Calculated properties

monoclinic hafnium(IV) oxide, aluminum atom occupying a hafnium lattice site neighboring hydrogen at an interstitial site, net spin 1 μB at charge -1 and 0 μB at charge -2, in a metastable form at charge -2 by DD-r2SCAN (remark: one charge is never the lowest (negative U); depends on the cell's size) → mass-weighted displacement ΔQ between the charge states (-1/-2) 2.47 amu^½ Å, largest displacement of an atom between the charge states (-1/-2) 0.13 Å
diamond cubic elemental silicon, yttrium substitutional, net spin 0 μB at charge +1 and 1 μB at charge 0 by HISS → mass-weighted displacement ΔQ between the charge states (+1/0) 7.44 amu^½ Å, largest displacement of an atom between the charge states (+1/0) 0.64 Å
4H-carborundum (P6$_3$mc), tantalum at an interstitial site, net spin 1 μB at charge +2 and 0 μB at charge +1 by DD-r2SCAN → mass-weighted displacement ΔQ between the charge states (+2/+1) 1.33 amu^½ Å, largest displacement of an atom between the charge states (+2/+1) 0.09 Å
α-quartz SiO2 (P3221), interstitial Li, net spin 0 μB at charge +1 and 1 μB at charge 0 by DD-r2SCAN (remark: one charge is never the lowest (negative U)) → mass-weighted displacement ΔQ between the charge states (+1/0) 4.69 amu^½ Å, largest displacement of an atom between the charge states (+1/0) 0.55 Å